Simulation summary

| Crystal | System | Theory | Remark | Reaction energy of the conversion [eV] |
|---|---|---|---|---|
| clean α-Al2O3(0001) surface | reaction Al* + GeCl4(g) → [1 Ge in Al's place, with 1 Cl adsorbed]* + AlCl3(g) at a top Al atom (originally bonded to 3 O), in-plane supercell area: 1.37 nm2 | HSE06-D3(BJ)//r2SCAN+rVV10 | not checked against measurements | -0.36 |